Calculated properties

plasma-free ALD of Cu onto Cu(111) from [Cu{MeC(NMe)2}]2 and N2H4, dosed in that order (doses: 10 Pa for 2 s then 100 Pa for 10 s, with 5 s purges, Me-amd: N,N'-dimethylacetamidinate) was studied in a mean-field microkinetic model on rev-vdW-DF2 (worse than guessing on published processes) (remark: this model missed its lab check; the precursor already loosens a ligand as it lands; the model has no sink for the precursor's carbon, so any that stays limits growth; unlimited, CVD-like growth from an endless supply of gas, with solid C favoured), where its net number of Cu atoms deposited per unit area per cycle at 400 °C equals 240000 atoms/nm².